Computed values

Au2InY in P6_3/mmc
functional: r2SCAN+SOC
remark: doubtful: it includes the strain energy of another functional's geometry
heat of formation: -0.80 eV/atom

F6ReSr in Fm-3m
functional: LDA
remark: doubtful: it includes the strain energy of another functional's geometry
heat of formation: -2.96 eV/atom

ZnGe2O5 in C2/c
functional: N12
heat of formation: -1.65 eV/atom

Ag2AsAu2O8P3 in Pm
functional: r2SCAN+D3(BJ)
heat of formation: -1.09 eV/atom

HfSeTe5Ti2 in Cc
functional: rev-vdW-DF2
heat of formation: -0.82 eV/atom

IrNiO4 in I4_1md
functional: GGA-PBEsol
heat of formation: -0.85 eV/atom

Zr5TiGa2C2 in Amm2
functional: SevenNet-l3i5 (machine-learned potential)
heat of formation: -0.70 eV/atom

Hf2N7Nb3Zr2 in C2/m
functional: HSE
remark: doubtful: it includes the strain energy of another functional's geometry
heat of formation: -1.50 eV/atom

Ba3O9Ta2Ti in P-3m1
functional: GGA-PBEsol
heat of formation: -3.14 eV/atom

Ag3C4CuN4O4 in P-1
functional: rev-vdW-DF2
heat of formation: 0.31 eV/atom

Lu3Sc3Al2N in Fmm2
functional: PET-OMAD-S (machine-learned potential)
heat of formation: -0.65 eV/atom

ordered WS1.5Se0.5 in P2/m
functional: MACE-MPA-0+D3(BJ) (machine-learned potential)
heat of formation: -0.86 eV/atom

AgAuIn in I4mm
functional: SevenNet-l3i5 (machine-learned potential)
heat of formation: -0.13 eV/atom

Al4Mo2Nb3Ti in P1
functional: r²SCAN
heat of formation: -0.26 eV/atom

Ag2CaMg5 in Immm
functional: rMS-RPBEl
remark: doubtful: it includes the strain energy of another functional's geometry
heat of formation: -0.16 eV/atom

PtSiTa in Pnma
functional: GGA-PBEsol
heat of formation: -0.77 eV/atom